DFT results

Calculations on atomic Cl/Cu(110), clean surface (areal density of adsorbates: 0.93 nm⁻²) with rev-vdW-DF2 yield a shortest bond from adsorbate Cl to surface Cu of 2.26 Å.